HSE06-D3//r²SCAN+rVV10 predicts that OH/α-Al$_{2}$O$_{3}$(0001) (clean surface) (non-dissociative adsorption, θ = 0.73 nm⁻²) (remark: not checked against measurements) has a ΔE$_{ads}$ (negative means binding) of -1.66 eV.